Relaxed structures from a DFT study of In on Hf's site near the interface of amorphous HfO2 on amorphous InGaZn4O7

They can include metastable forms and reference structures, such as a clean host or a free molecule. Learned potentials proposed many of the starting structures, and made any amorphous part.

A periodic cell (Ga11Hf39In12O157Zn44, charge +1), relaxed in r2SCAN:
263
Lattice="11 0 0 0 11 0 0 0 26.5684" pbc="T T T"
O 7.849 1.168 0.068
O 3.949 0.73 0.212
O 2.965 6.693 0.555
O 10.861 7.103 0.62
O 6.612 0.638 0.72
Zn 10.755 0.027 0.836
In 1.499 2.673 0.806
O 9.521 9.515 0.914
Zn 7.177 7.18 1.143
O 6.221 8.986 1.1
O 1.664 9.994 1.059
Zn 5.232 2.013 1.166
O 1.421 4.656 1.36
O 6.079 5.576 1.447
Zn 2.502 8.367 1.483
Zn 3.057 0.139 1.894
Zn 4.281 6.05 1.922
In 7.794 10.26 1.86
O 10.896 1.722 1.952
Zn 10.05 7.945 2.21
O 2.623 1.966 2.447
O 8.791 4.047 2.681
Zn 6.826 4.277 2.686
O 5.514 2.886 2.787
O 8.297 7.298 2.78
O 3.843 7.788 2.811
Ga 9.366 2.351 2.85
Zn 5.27 8.961 2.928
O 8.43 0.797 3.072
Zn 1.386 5.209 3.166
O 3.451 5.398 3.603
O 0.052 6.565 3.643
O 3.982 10.564 3.626
Zn 1 1.875 3.706
O 6.764 9.824 3.745
In 3.713 3.257 3.789
O 10.127 9.211 3.928
In 8.927 5.729 4.102
Zn 5.692 0.399 4.383
O 1.667 3.624 4.384
Zn 9.692 0.09 4.477
O 10.153 2.021 4.609
O 6.988 4.863 4.592
O 2.101 8.443 4.626
Ga 3.423 6.998 4.683
Zn 8.137 8.786 4.696
Ga 0.307 8.04 4.766
O 1.467 0.439 5.029
Ga 2.796 10.126 5.025
O 4.87 2.094 5.162
Zn 6.306 3.357 5.526
O 4.996 7.495 5.518
O 8.152 7.17 5.706
O 9.985 5.017 5.834
Zn 0.976 4.721 5.872
Zn 6.392 6.178 5.997
Zn 9.554 3.121 6.148
O 8.799 10.378 6.074
O 2.365 6.125 6.228
O 5.989 10.905 6.337
Ga 1.139 1.404 6.581
O 0.006 7.927 6.569
O 7.748 2.447 6.715
Zn 5.348 9.019 6.706
O 3.438 9.772 6.747
Ga 7.646 0.537 6.942
Zn 4.591 1.227 6.861
O 0.467 3.073 6.938
O 5.345 4.612 6.888
In 9.404 6.579 7.337
Zn 10.179 9.617 7.33
O 2.764 1.255 7.484
Zn 3.67 5.303 7.521
O 0.025 0.373 7.642
Zn 1.81 7.56 7.625
O 7.68 5.474 8.059
O 6.316 8.337 8.289
In 6.569 3.675 8.435
Ga 2.663 10.511 8.413
O 5.224 2.052 8.519
O 7.672 0.291 8.745
Zn 0.642 3.923 8.727
O 10.758 5.659 8.704
O 9.379 8.436 8.727
O 1.435 9.145 8.718
O 3.423 6.924 8.824
O 2.606 4.191 8.903
Zn 3.27 2.377 9.225
Ga 0.221 0.956 9.398
Zn 4.618 8.369 9.401
In 6.75 6.471 9.613
O 4.18 10.267 9.557
Zn 5.722 0.585 9.662
O 10.681 2.629 9.809
In 7.693 9.367 9.787
O 2.004 0.756 9.853
O 5.342 4.917 10.035
In 10.953 8.988 10.279
Zn 8.27 1.357 10.444
O 7.363 3.123 10.423
O 10.088 10.913 10.358
In 3.294 5.538 10.467
Ga 10.309 5.947 10.453
O 6.053 8.03 10.813
O 8.46 6.141 10.876
O 4.066 2.095 11.033
O 0.572 7.156 11.017
O 6.897 -0.001 11.101
Zn 5.569 3.358 11.364
O 8.948 8.894 11.485
In 3.314 10.98 11.519
Zn 8.444 4.276 11.614
O 10.448 4.568 11.697
Zn 10.786 2.629 11.77
O 1.567 9.796 11.906
O 2.308 4.596 12.093
O 3.72 6.929 12.063
Zn 2.06 7.963 12.166
O 9.102 1.598 12.302
Zn 9.443 10.631 12.257
Zn 2.749 2.657 12.409
Zn 8.33 7.407 12.531
Ga 5.184 7.964 12.548
O 4.72 9.749 12.57
O 1.024 1.813 12.981
Zn 6.392 10.783 12.959
Zn 0.59 5.425 13.07
O 5.148 4.007 13.169
O 6.57 7.048 13.385
O 3.733 0.936 13.462
O 8.192 4.097 13.538
Zn 3.486 5.084 13.645
Zn 1.05 10.861 13.695
O 6.556 1.614 13.803
O 9.57 6.657 13.847
O 1.406 7.1 13.764
Ga 8.287 2.265 13.875
Zn 6.49 5.105 13.927
O 10.221 9.961 13.899
Zn 10.76 8.105 14.333
O 7.18 9.605 14.313
O 2.957 3.19 14.401
O 10.946 4.246 14.617
Zn 4.094 10.26 14.596
Hf 4.818 2.224 14.692
O 4.546 8.21 14.717
O 2.199 9.716 14.862
Hf 1.143 2.672 15.005
O 9.334 1.517 15.197
Hf 9.271 5.231 15.277
Hf 2.61 7.701 15.393
Hf 8.778 10.299 15.416
O 3.119 5.742 15.454
Hf 6.536 7.849 15.526
O 0.991 0.835 15.629
O 7.255 5.883 15.573
O 4.796 0.68 16.039
O 5.109 3.759 16.055
O 0.673 7.932 16.146
O 8.499 8.319 16.112
O 8.191 3.739 16.21
O 7.585 0.435 16.61
O 10.276 9.967 16.695
O 1.877 3.261 16.822
Hf 1.336 10.226 16.859
O 5.406 6.571 17.017
O 5.913 9.095 17.045
Hf 3.396 4.617 17.143
O 9.788 5.981 17.051
Hf 8.774 2.071 17.231
O 2.94 8.751 17.156
Hf 6.61 4.709 17.346
Hf 10.155 7.958 17.489
Hf 5.869 0.061 17.69
O 10.304 3.466 18.016
O 1.977 0.619 18.118
Hf 4.49 7.925 18.184
O 7.29 2.875 18.346
O 2.986 6.223 18.34
O 10.17 1.008 18.354
Hf 0.955 2.233 18.533
O 4.916 4.28 18.506
O 7.707 5.846 18.728
O 0.463 9.258 18.669
O 8.792 8.647 18.92
O 4.715 9.891 18.997
O 7.486 0.283 19.094
Hf 9.63 5.075 19.113
O 5.124 1.507 19.247
O 2.354 3.781 19.205
O 0.195 6.628 19.152
Hf 9.351 10.594 19.618
O 5.583 7.348 19.848
Hf 4.212 3.242 20.095
Hf 1.821 5.655 20.053
Hf 7.66 7.553 20.177
Hf 7.249 2.034 20.352
O 8.721 3.601 20.378
O 0.735 1.908 20.542
Hf 1.147 8.894 20.456
Hf 4.431 0.012 20.61
O 10.995 4.589 20.684
O 2.707 7.534 20.675
O 2.48 10.35 20.822
O 9.002 1.129 20.921
O 8.988 6.325 20.886
O 5.938 3.528 21.085
O 10.892 10.373 21.085
O 3.428 1.706 21.278
O 3.516 4.909 21.268
O 8.417 9.503 21.295
O 6.202 0.579 21.535
Hf 10.135 2.726 21.512
Hf 4.69 7.402 21.709
O 4.883 9.419 21.821
O 10.975 7.922 21.976
Hf 1.706 0.797 22.079
O 6.803 7.84 22.081
O 1.363 5.812 22.325
Hf 10.16 5.856 22.446
Hf 6.819 9.931 22.534
O 7.777 2.62 22.697
O 1.655 2.926 22.885
O 5.563 5.974 22.922
O 10.859 1.108 23.047
Hf 6.457 4.161 22.975
Hf 10.008 9.963 22.951
Hf 2.806 4.47 23.136
O 10.269 3.925 23.177
O 1.345 9.716 23.194
O 8.227 5.559 23.435
Hf 1.455 7.611 23.408
O 3.482 7.658 23.351
O 4.563 3.464 23.619
O 8.296 10.956 23.58
O 8.906 8.348 23.803
O 2.705 0.685 24.056
Hf 7.134 7.2 24.155
O 10.811 6.627 24.406
O 6.244 9.057 24.359
Hf 7.726 1.644 24.526
Hf 0.372 2.525 24.56
O 5.759 0.936 24.652
O 2.497 5.761 24.711
Zn 9.067 4.284 24.928
Hf 4.032 2.041 25.041
O 7.084 3.745 24.973
O 10.655 9.897 24.993
O 9.473 2.235 25.163
Hf 3.799 7.342 25.35
Hf 1.805 10.264 25.274
O 2.236 3.092 25.402
O 1.587 8.122 25.368
O 5.596 6.544 25.479
O 10.9 4.247 25.747
Hf 9.893 8.15 25.665
O 3.695 9.299 25.757
O 8.141 7.206 26.004
In 5.526 10.24 25.979
O 0.841 1.004 26.053
Zn 5.91 4.729 26.221
Hf 1.066 5.801 26.277
O 4.681 3.319 26.461

A periodic cell (Ga11Hf39In12O157Zn44, charge +1), relaxed in r2SCAN:
263
Lattice="11 0 0 0 11 0 0 0 26.5684" pbc="T T T"
O 7.208 0.734 0.031
O 2.958 6.731 0.609
O 10.883 7.072 0.61
In 1.784 2.502 0.726
O 9.593 9.514 0.883
O 6.501 8.872 0.994
Zn 10.892 10.983 0.996
Zn 5.729 1.813 1.097
Zn 7.295 7.088 1.157
O 1.687 10 1.174
O 1.521 4.503 1.295
O 6.147 5.514 1.417
O 5.108 10.962 1.452
Zn 2.52 8.372 1.601
In 7.82 10.439 1.641
Zn 3.23 0.126 1.859
Zn 4.398 6.146 1.891
O 0.115 1.722 1.968
Zn 10.104 7.971 2.184
O 2.786 1.912 2.508
Zn 5.288 9.271 2.639
O 5.72 2.856 2.687
O 8.948 4.069 2.653
Zn 6.978 4.272 2.678
Ga 9.589 2.398 2.829
O 8.381 7.233 2.793
O 4.042 7.854 2.791
O 8.624 0.847 2.883
Zn 1.494 5.128 3.101
O 3.556 5.41 3.528
O 0.149 6.484 3.626
O 6.891 9.904 3.614
Zn 1.174 1.831 3.732
In 3.896 3.255 3.68
O 4.019 10.505 3.848
O 10.194 9.157 3.886
In 9.073 5.687 4.116
Zn 9.697 0.055 4.399
Zn 5.742 0.334 4.394
O 1.821 3.607 4.376
Zn 8.124 8.652 4.439
O 2.163 8.367 4.525
O 10.247 2 4.598
O 7.115 4.851 4.588
Ga 3.557 6.992 4.641
Ga 0.369 7.979 4.734
O 1.462 0.344 5.06
O 5.005 2.102 5.104
Ga 2.794 10.03 5.109
Zn 6.426 3.349 5.507
O 5.086 7.426 5.584
O 8.268 7.176 5.664
Zn 1.095 4.693 5.849
O 10.093 4.99 5.866
Zn 6.522 6.145 6.04
O 8.851 10.436 6.04
Zn 9.644 3.086 6.146
O 2.463 6.126 6.192
O 5.986 10.882 6.381
Ga 1.185 1.347 6.587
O 0.105 7.949 6.551
O 7.814 2.44 6.733
Zn 5.382 8.988 6.703
Zn 4.656 1.321 6.822
O 3.334 9.502 6.841
Ga 7.677 0.524 6.933
O 0.56 3.033 6.932
O 5.395 4.554 6.87
In 9.489 6.588 7.323
Zn 10.185 9.611 7.256
O 2.845 1.151 7.443
Zn 3.732 5.304 7.49
Zn 2.017 7.703 7.506
O 0.093 0.324 7.673
O 7.674 5.525 7.994
O 6.356 8.35 8.316
In 6.613 3.677 8.43
Ga 2.685 10.482 8.446
O 5.245 2.061 8.532
O 7.697 0.29 8.744
Zn 0.675 3.906 8.713
O 10.717 5.593 8.732
O 9.411 8.442 8.696
O 3.505 6.911 8.813
O 1.498 9.107 8.814
O 2.643 4.176 8.89
Zn 3.304 2.366 9.222
Ga 0.245 0.941 9.412
Zn 4.645 8.375 9.413
Zn 5.759 0.567 9.631
In 6.76 6.48 9.597
O 4.212 10.27 9.584
O 2.041 0.782 9.848
O 10.696 2.616 9.804
In 7.722 9.365 9.776
O 5.371 4.915 10.041
In 10.95 8.956 10.246
Zn 8.29 1.352 10.443
O 7.381 3.117 10.42
In 3.314 5.538 10.447
O 10.114 10.9 10.378
Ga 10.302 5.919 10.468
O 6.059 8.022 10.833
O 8.448 6.128 10.879
O 4.075 2.1 11.062
O 0.542 7.141 11.053
O 6.914 10.993 11.098
Zn 5.583 3.364 11.366
O 8.95 8.877 11.48
In 3.324 10.983 11.518
Zn 8.431 4.272 11.633
O 10.433 4.551 11.723
Zn 10.772 2.617 11.763
O 1.588 9.805 11.933
O 2.308 4.603 12.077
O 3.712 6.926 12.076
Zn 2.043 7.957 12.168
O 9.096 1.585 12.317
Zn 9.457 10.614 12.256
Zn 2.738 2.671 12.392
Zn 8.318 7.396 12.531
Ga 5.183 7.957 12.546
O 4.736 9.757 12.593
O 1.022 1.81 12.967
Zn 6.423 10.781 12.952
Zn 0.576 5.424 13.077
O 5.144 4.01 13.178
O 6.558 7.051 13.409
O 3.695 0.91 13.489
O 8.174 4.09 13.555
Zn 3.479 5.095 13.635
Zn 1.055 10.847 13.69
O 6.536 1.611 13.804
O 1.391 7.096 13.773
Ga 8.274 2.257 13.884
Zn 6.48 5.108 13.945
O 9.543 6.645 13.866
O 10.211 9.954 13.912
Zn 10.735 8.093 14.339
O 7.175 9.603 14.322
O 2.949 3.178 14.373
O 10.927 4.237 14.625
Zn 4.091 10.241 14.584
Hf 4.808 2.235 14.705
O 4.527 8.221 14.732
O 2.192 9.703 14.871
Hf 1.125 2.658 14.984
O 9.313 1.512 15.215
Hf 9.25 5.217 15.297
Hf 2.589 7.688 15.406
Hf 8.765 10.304 15.426
O 3.106 5.732 15.455
Hf 6.53 7.85 15.544
O 0.974 0.822 15.614
O 7.238 5.881 15.596
O 4.771 0.672 16.031
O 5.082 3.747 16.075
O 8.484 8.322 16.131
O 8.155 3.727 16.223
O 0.646 7.925 16.151
O 7.542 0.439 16.6
O 10.263 9.959 16.708
O 1.847 3.267 16.793
Hf 1.327 10.219 16.867
O 5.378 6.573 17.025
O 9.766 5.966 17.072
O 5.896 9.097 17.055
Hf 3.363 4.625 17.172
O 2.921 8.75 17.16
Hf 8.714 2.064 17.258
Hf 6.579 4.716 17.372
Hf 10.143 7.945 17.522
Hf 5.831 0.07 17.698
O 1.972 0.626 18.095
O 10.245 3.448 18.066
Hf 4.469 7.929 18.196
O 10.152 0.98 18.314
O 7.268 2.918 18.387
O 2.949 6.238 18.355
Hf 0.931 2.234 18.5
O 4.88 4.291 18.526
O 7.676 5.864 18.749
O 0.469 9.242 18.668
O 8.774 8.66 18.936
O 4.695 9.896 19
O 7.471 0.341 19.072
O 5.078 1.515 19.246
O 2.318 3.795 19.17
Hf 9.585 5.079 19.158
O 0.143 6.638 19.176
Hf 9.308 10.609 19.633
O 5.544 7.356 19.863
Hf 4.147 3.249 20.124
Hf 1.787 5.653 20.085
Hf 7.623 7.571 20.198
Hf 7.209 2.057 20.389
O 0.695 1.894 20.478
O 8.681 3.633 20.458
Hf 1.104 8.889 20.477
Hf 4.383 0.022 20.608
O 10.977 4.6 20.699
O 2.659 7.524 20.712
O 2.434 10.352 20.768
O 8.98 1.174 20.911
O 8.948 6.343 20.922
O 5.882 3.547 21.094
O 10.843 10.383 21.076
O 3.369 1.707 21.274
O 3.405 4.861 21.311
O 8.353 9.532 21.292
O 6.171 0.564 21.508
Hf 10.167 2.744 21.519
Hf 4.647 7.412 21.735
O 4.829 9.43 21.828
O 10.913 7.946 22.007
Hf 1.621 0.769 22.051
O 6.764 7.852 22.089
O 1.293 5.837 22.369
Hf 10.11 5.89 22.497
Hf 6.758 9.926 22.552
O 7.604 2.542 22.773
O 1.443 2.93 22.788
O 5.548 5.99 22.916
O 10.749 1.107 23.034
Hf 6.364 4.144 22.993
Hf 9.968 9.951 22.963
O 1.325 9.746 23.125
O 10.146 3.934 23.194
Hf 2.633 4.44 23.213
Hf 1.432 7.672 23.441
O 3.464 7.682 23.379
O 8.16 5.525 23.475
O 4.462 3.53 23.612
O 8.223 10.934 23.632
O 8.841 8.33 23.816
O 2.626 0.719 23.91
Hf 7.07 7.172 24.182
O 10.802 6.676 24.421
O 6.182 9.007 24.363
O 5.572 0.858 24.535
Hf 7.601 1.574 24.604
Hf 0.236 2.534 24.569
O 2.437 5.83 24.747
Hf 3.951 1.996 24.926
O 10.652 9.851 24.926
O 6.973 3.705 25.023
Zn 8.936 4.283 24.95
O 9.314 2.266 25.241
O 2.159 3.227 25.203
Hf 1.867 10.37 25.321
Hf 3.756 7.423 25.393
O 1.641 8.241 25.37
O 5.513 6.475 25.497
O 10.773 4.282 25.726
Hf 9.886 8.145 25.671
O 3.758 9.392 25.81
O 0.642 1.025 25.967
O 8.156 7.101 25.979
In 5.654 10.226 26.016
Zn 5.748 4.641 26.254
Hf 1.045 5.705 26.307
O 3.085 0.888 26.451
O 4.729 3.032 26.51

A periodic cell (Ga11Hf39In12O157Zn44, charge -1), relaxed in r2SCAN:
263
Lattice="11 0 0 0 11 0 0 0 26.5684" pbc="T T T"
O 7.222 0.76 0.007
O 2.966 6.731 0.595
O 10.914 7.076 0.606
In 1.824 2.476 0.709
O 6.541 8.859 0.945
O 9.598 9.515 0.872
Zn 10.888 10.991 0.981
Zn 5.694 1.834 1.092
Zn 7.321 7.083 1.121
O 1.7 10.018 1.166
O 1.543 4.484 1.289
O 6.152 5.528 1.414
O 5.182 10.988 1.511
Zn 2.534 8.385 1.565
In 7.791 10.445 1.617
Zn 3.285 0.113 1.881
Zn 4.399 6.143 1.877
O 0.131 1.719 1.972
Zn 10.11 7.982 2.163
O 2.801 1.905 2.503
O 8.959 4.054 2.644
Zn 5.333 9.222 2.608
O 5.74 2.862 2.704
Zn 6.986 4.285 2.657
Ga 9.597 2.382 2.823
O 8.411 7.206 2.784
O 4.028 7.857 2.787
O 8.642 0.824 2.865
Zn 1.518 5.105 3.095
O 3.565 5.404 3.526
O 0.174 6.454 3.641
O 6.907 9.876 3.62
Zn 1.187 1.814 3.723
In 3.911 3.245 3.671
O 10.204 9.14 3.882
O 4.005 10.522 3.88
In 9.097 5.667 4.102
Zn 9.691 0.039 4.389
Zn 5.732 0.312 4.36
O 1.833 3.587 4.383
Zn 8.131 8.604 4.389
O 2.163 8.365 4.545
O 10.239 1.995 4.597
O 7.136 4.845 4.584
Ga 3.564 7.004 4.606
Ga 0.375 7.962 4.731
O 1.435 0.33 5.068
O 5.012 2.096 5.107
Ga 2.789 10.034 5.116
Zn 6.429 3.344 5.482
O 5.085 7.422 5.575
O 8.276 7.167 5.661
Zn 1.105 4.688 5.839
O 10.1 4.983 5.869
Zn 6.527 6.144 6.01
Zn 9.645 3.079 6.135
O 8.875 10.457 6.054
O 2.464 6.123 6.191
O 5.994 10.873 6.373
Ga 1.182 1.344 6.586
O 0.107 7.946 6.551
O 7.815 2.441 6.736
Zn 5.388 8.986 6.686
Zn 4.66 1.302 6.81
Ga 7.677 0.523 6.931
O 0.56 3.029 6.935
O 5.411 4.565 6.865
O 3.331 9.494 6.851
In 9.495 6.584 7.316
Zn 10.19 9.609 7.256
O 2.847 1.146 7.44
Zn 3.744 5.311 7.474
Zn 2.03 7.708 7.492
O 0.109 0.317 7.688
O 7.701 5.512 8.007
O 6.359 8.346 8.305
In 6.626 3.671 8.412
O 5.256 2.056 8.515
Ga 2.686 10.479 8.45
O 7.697 0.288 8.744
Zn 0.686 3.91 8.707
O 10.728 5.596 8.731
O 9.414 8.443 8.698
O 3.517 6.911 8.808
O 1.502 9.099 8.819
O 2.654 4.176 8.88
Zn 3.317 2.365 9.209
Ga 0.256 0.945 9.421
Zn 4.654 8.376 9.411
Zn 5.756 0.576 9.64
In 6.767 6.476 9.587
O 4.218 10.27 9.582
O 10.71 2.622 9.805
In 7.717 9.364 9.774
O 2.05 0.781 9.852
O 5.38 4.913 10.033
In 10.952 8.963 10.252
Zn 8.291 1.348 10.446
O 7.389 3.116 10.412
In 3.325 5.536 10.44
O 10.115 10.911 10.383
Ga 10.305 5.921 10.464
O 6.076 8.018 10.823
O 8.454 6.129 10.877
O 4.09 2.103 11.04
O 0.538 7.145 11.055
O 6.917 10.996 11.102
Zn 5.588 3.365 11.359
O 8.953 8.88 11.473
In 3.335 10.985 11.529
Zn 8.433 4.272 11.629
O 10.436 4.554 11.719
Zn 10.774 2.621 11.766
O 1.587 9.806 11.92
O 3.721 6.936 12.048
O 2.312 4.607 12.067
Zn 2.054 7.963 12.159
O 9.097 1.591 12.321
Zn 9.445 10.617 12.26
Zn 2.745 2.668 12.383
Zn 8.328 7.4 12.53
Ga 5.189 7.961 12.545
O 4.738 9.748 12.575
O 1.028 1.809 12.957
Zn 6.402 10.787 12.96
Zn 0.575 5.434 13.074
O 5.144 4.014 13.168
O 6.57 7.048 13.395
O 3.73 0.927 13.47
O 8.172 4.092 13.547
Zn 3.471 5.085 13.639
Zn 1.051 10.846 13.687
O 6.543 1.618 13.809
O 1.406 7.099 13.761
Ga 8.279 2.261 13.897
Zn 6.476 5.109 13.943
O 9.556 6.648 13.861
O 10.212 9.949 13.902
O 7.187 9.607 14.312
O 2.942 3.189 14.373
Zn 10.752 8.093 14.352
O 10.924 4.239 14.614
Zn 4.085 10.253 14.597
Hf 4.801 2.234 14.695
O 4.54 8.208 14.716
O 2.19 9.7 14.861
Hf 1.126 2.662 14.981
O 9.325 1.517 15.219
Hf 9.249 5.219 15.296
Hf 2.603 7.692 15.401
Hf 8.777 10.299 15.431
O 3.105 5.733 15.454
Hf 6.529 7.857 15.539
O 0.988 0.824 15.599
O 7.238 5.886 15.587
O 4.769 0.69 16.041
O 5.077 3.758 16.067
O 8.483 8.324 16.129
O 8.151 3.725 16.212
O 0.667 7.891 16.151
O 7.549 0.437 16.596
O 10.289 9.943 16.683
O 1.838 3.273 16.79
Hf 1.338 10.223 16.862
O 5.385 6.587 17.021
O 5.898 9.109 17.047
O 9.761 5.976 17.058
O 2.94 8.765 17.146
Hf 3.359 4.628 17.17
Hf 8.714 2.068 17.272
Hf 6.58 4.722 17.372
Hf 10.161 7.95 17.518
Hf 5.835 0.084 17.699
O 10.244 3.465 18.048
O 1.967 0.641 18.083
Hf 4.475 7.936 18.195
O 10.147 0.989 18.314
O 2.957 6.251 18.347
O 7.269 2.939 18.39
Hf 0.916 2.241 18.499
O 4.879 4.3 18.519
O 7.677 5.872 18.733
O 0.503 9.235 18.658
O 8.788 8.68 18.925
O 4.706 9.905 18.999
O 7.471 0.377 19.067
Hf 9.582 5.088 19.148
O 5.069 1.526 19.236
O 2.316 3.81 19.159
O 0.141 6.635 19.152
Hf 9.301 10.634 19.635
O 5.553 7.371 19.859
Hf 4.146 3.261 20.123
Hf 1.784 5.664 20.087
Hf 7.633 7.605 20.205
Hf 7.214 2.078 20.413
O 0.696 1.906 20.473
O 8.691 3.648 20.455
Hf 1.11 8.914 20.486
Hf 4.386 0.038 20.604
O 10.982 4.612 20.688
O 2.661 7.539 20.703
O 2.435 10.382 20.745
O 8.98 1.185 20.921
O 8.955 6.365 20.9
O 5.877 3.57 21.085
O 10.827 10.393 21.062
O 3.375 1.723 21.274
O 3.398 4.867 21.303
O 8.328 9.537 21.269
O 6.168 0.575 21.503
Hf 10.172 2.759 21.521
Hf 4.652 7.423 21.735
O 4.825 9.445 21.825
O 10.907 7.949 21.993
Hf 1.625 0.783 22.056
O 6.762 7.864 22.09
O 1.298 5.85 22.359
Hf 10.104 5.902 22.491
Hf 6.752 9.939 22.563
O 7.591 2.557 22.741
O 1.434 2.933 22.779
O 5.529 6.003 22.913
O 10.75 1.114 23.03
Hf 6.367 4.163 23.001
Hf 9.968 9.97 22.968
O 1.326 9.75 23.071
O 10.148 3.955 23.186
Hf 2.626 4.439 23.214
O 8.15 5.548 23.432
Hf 1.431 7.693 23.432
O 3.464 7.701 23.371
O 4.453 3.542 23.602
O 8.222 10.958 23.613
O 8.839 8.359 23.815
O 2.624 0.727 23.901
Hf 7.082 7.183 24.187
O 10.809 6.689 24.406
O 6.18 9.017 24.364
O 5.569 0.861 24.524
Hf 7.598 1.602 24.6
Hf 0.217 2.538 24.577
O 2.437 5.841 24.739
Hf 3.957 2 24.937
O 10.665 9.86 24.909
O 6.959 3.718 25.001
Zn 8.929 4.332 24.962
O 9.306 2.28 25.214
O 2.147 3.244 25.192
Hf 1.888 10.402 25.342
Hf 3.764 7.43 25.382
O 1.651 8.269 25.355
O 5.521 6.492 25.492
O 10.763 4.296 25.73
Hf 9.904 8.147 25.66
O 3.772 9.386 25.837
O 8.214 7.034 25.943
O 0.636 1.036 25.969
In 5.656 10.245 26.042
Zn 5.737 4.646 26.249
Hf 1.058 5.687 26.307
O 3.12 0.871 26.427
O 4.683 3.055 26.526
